Calculated properties

crystal	case	method	remark	result
clean W(110)	reaction Mo(C6H6)2 → C12H11Mo* + H* (by C-H scission) at a full inhibitor layer of aniline (bound by aniline → C6H6N* + ½ H2; 2.7 per nm²), lateral cell area 1.48 nm², under 10 Pa of gas	transition-state theory on r2SCAN+rVV10	not checked against measurements; the inhibitors move aside, over an unknown barrier; with estimated vibrations	Arrhenius activation energy of the reaction from the adsorbed state at 250 °C 0.88 eV; log10 of the prefactor of the reaction from the adsorbed state in s⁻¹ at 250 °C 11.9; log10[k(250 °C)/s⁻¹] for the adsorbed precursor state reacting 3.5; log10 of the rate constant of the reverse reaction in s⁻¹ at 250 °C 2.5
clean Mo(110)	reaction MoF6 → MoF6* (between the inhibitors) at a full inhibitor layer of butanal (bound by butanal → C4H7O* + ½ H2; 5.9 per nm²), less one molecule per cell,, lateral cell area: 1.54 nm²	r2SCAN+rVV10	not checked against measurements; the adsorbed precursor is ionized, so this holds only at about one per cell; the top may be a constrained point on the way into the layer	ETS − EIS, with the adsorbed state as initial state (IS) 0.41 eV
clean TiN (100) facet	reaction GaMe3 → GaMe2* + Me* (GaMe3 = trimethylgallium) at a full inhibitor layer of butanethiol (bound by BuSH → C4H9S* + ½ H2; 5.6 per nm²), lateral cell area 1.78 nm², under 10 Pa of gas	transition-state theory on optB88-vdW//r2SCAN+rVV10	not checked against measurements; from a constrained structure, not a true saddle; its electronic state is in doubt; the inhibitors move aside, over an unknown barrier; the reference layer relaxed to a lower form; with estimated vibrations	log10[k(250 °C)/s⁻¹] for the adsorbed precursor state reacting -25.4
clean Ru(0001)	(cyclopentadienyl)tris(dimethylamido)hafnium adsorbed on a full inhibitor layer of butyl(dimethylamino)dimethylsilane (bound by SiMe2(nBu)(NMe2) → SiC8H20N* + ½ H2; 1.9 per nm²), less one molecule per cell,, lateral cell area 1.57 nm², under 10 Pa of gas	transition-state theory on r2SCAN+rVV10	not checked against measurements; with estimated vibrations	log₁₀ of the equilibrium fractional surface coverage of the undissociated molecule at 250 °C, reactions excluded -0.2
a-HfO₂/O-MoH(C₅H₅)₂* with 6.7 OH nm⁻², formed via O-H* + MoCp2H2 → O-MoH(C₅H₅)₂* + H₂	H2 adsorbed, lateral cell area 1.19 nm², under 10 Pa of gas	transition-state theory on rev-vdW-DF2//r2SCAN+rVV10	not checked against measurements; one patch of a glass that a learned potential made; the reference surface relaxed to a lower form	log₁₀ of the equilibrium fractional surface coverage of the undissociated molecule at 250 °C, reactions excluded -7.9
amorphous SiO₂ with 4.1×10¹⁴ OH/cm²	reaction CoCp(CO)2 → Co(C5H5)(CO)* + CO (CoCp(CO)2 = dicarbonyl(cyclopentadienyl)cobalt) at a full inhibitor layer of bis(dimethylamino)dimethylsilane (bound by SiMe2(NMe2)2 + H* → SiC4H12N* + C2H7N; 2.1 per nm²), lateral cell area 1.45 nm², under 10 Pa of gas	transition-state theory on rev-vdW-DF2//r2SCAN+rVV10	not checked against measurements; its electronic state is in doubt; one patch of a glass that a learned potential made; the slab has a lower form; with estimated vibrations	log₁₀ of the net reaction rate per surface site (s⁻¹) at 150 °C, side reactions ignored -22.0; log₁₀ of the net reaction rate per surface site (s⁻¹) at 250 °C, side reactions ignored -17.9; log₁₀ of the net reaction rate per surface site (s⁻¹) at 350 °C, side reactions ignored -15.0
hydroxylated monoclinic ZrO2(-111), with 4.5 bridging OH per nm², carrying the product of O-H* + MoOF4 → O-MoOF3* + HF	reaction MoOF3* + H2 → MoHOF2* + HF, 1.33 nm² cell	rev-vdW-DF2//r2SCAN+rVV10	not checked against measurements; includes a rearrangement of the surface; the saddle may be that of another motion	ETS − EIS, with the adsorbed state as initial state (IS) 1.23 eV
ZnO(0001) (wurtzite, hydroxylated, bridging OH 5.6/nm²)	reaction [C6H6N]* + MoCl5 → Cl* + [C6H6N]MoCl4 at a full inhibitor layer of aniline (bound by aniline + OH* → C6H6N* + H2O; 4.9 per nm²), less one molecule per cell,, lateral cell area: 1.44 nm²	r2SCAN+rVV10	not checked against measurements; from a constrained structure, not a true saddle; the adsorbed precursor is ionized, so this holds only at about one per cell; the polar slab has an unscreened field; the reference layer relaxed to a lower form	ETS − EIS, with the adsorbed state as initial state (IS) 1.17 eV
4H-SiC(0001), with one H on each top Si atom	reaction Si-H* + HfCp(NMe2)3 → Si-NMe2* + HfH(C5H5)(NMe2)2 (HfCp(NMe2)3 = (cyclopentadienyl)tris(dimethylamido)hafnium), 0.98 nm² cell, gas at 10 Pa	transition-state theory on ωB97M-V//r2SCAN+rVV10	r2SCAN+rVV10 missed its lab check on sticking probabilities; on the hexagonally stacked one of this polytype's two terraces; with estimated vibrations	log10[k(250 °C)/s⁻¹] for the adsorbed precursor state reacting -15.2
clean Cu(111)	reaction HfCp(OMe)3 → Hf(C5H5)(OMe)2* + OMe* (HfCp(OMe)3 = (cyclopentadienyl)trimethoxohafnium) at a full inhibitor layer of acetylacetone (enol) (bound by Hacac → C5H7O2* + ½ H2; 2.7 per nm²), lateral cell area 1.48 nm², under 10 Pa of gas	transition-state theory on rev-vdW-DF2//r2SCAN+rVV10	not checked against measurements; a product has no bond to the surface, and might desorb; an unconfirmed saddle; the inhibitors move aside, over an unknown barrier; the product can fall back, so it assumes a further step that takes 1 s; with estimated vibrations	log₁₀ of the net reaction rate per surface site (s⁻¹) at 150 °C, side reactions ignored -9.1; log₁₀ of the net reaction rate per surface site (s⁻¹) at 250 °C, side reactions ignored -10.5; log₁₀ of the net reaction rate per surface site (s⁻¹) at 350 °C, side reactions ignored -11.4
amorphous Al₂O₃ with 7.2×10¹⁴ OH/cm²	reaction GaCl3 → GaCl2* + Cl* at a full inhibitor layer of aniline (bound by aniline + OH* → C6H6N* + H2O; 4.5 per nm²), lateral cell area: 1.11 nm²	ωB97M-V//r2SCAN+rVV10	not checked against measurements; in the adsorbed product the ligand only bridges to the surface; one patch of a glass that a learned potential made; the slab has a lower form	reaction energy from the separated reactants to the adsorbed products -0.32 eV
a-MoO₃ with 4.1 OH/nm² (Mo native oxide model)	reaction O-H* + Ru(PhEt)(Et-chd) → O-Ru(Et-chd)(PhEt·H)* (Ru(PhEt)(Et-chd) = (1-ethyl-1,4-cyclohexadiene)(ethylbenzene)ruthenium), lateral cell area: 1.46 nm²	r2SCAN+rVV10	one patch of a glass that a learned potential made	dTS(H–C) of the bond formed in the reaction 1.26 Å; dTS(Ru–O) of the bond formed in the reaction 2.05 Å; dTS(O–H) of the bond cleaved in the reaction 1.40 Å; lower bound on ν_imag of the transition state 764 1/cm